{"formula": "monoclinic ZrO2", "sg": "No. 14", "case": "Sr_Zr–V_O, charge -1, spin 1/2, on the O site with 3 Zr at a mean 2.09 Å, about C1 symmetry, nucleus: Zr with 6 O at 2.07 to 2.18 Å, with the most spin", "xc": "HSE06", "remark": "not checked against measurements", "CQ(⁹¹Zr) [MHz]": -55.6, "quadrupole asymmetry parameter": 0.34}
{"formula": "ordered Hf0.5Zr0.5O2", "sg": "No. 7", "case": "F_O–La_Hf, polar orthorhombic phase, Hf and Zr in alternate (001) planes, charge +1, spin 1/2, on the O site with 1 Hf and 2 Zr at a mean 2.11 Å, about C1 symmetry, nucleus: Zr with 7 O at 2.02 to 2.29 Å, 4.02 Å from the atom with the most spin", "xc": "PBEsol on HSE06 geometries", "remark": "a lower, rearranged state exists", "CQ(⁹¹Zr) [MHz]": 23.3, "spin density integrated over the atom's Voronoi cell [electrons]": 0.009}